crystal; symmetry; theory; magnetic anisotropy constant [MJ/m³]; magnetic anisotropy energy [meV per magnetic atom]; magnetic anisotropy field [T]; magnetic hardness parameter; bound on the energy product [kJ/m³]; spin magnetisation [T]
Ti₂Fe₃Pt₄; No. 12; r²SCAN+SOC; 2.68; 0.72; 8.7; 2.37; 119; 0.77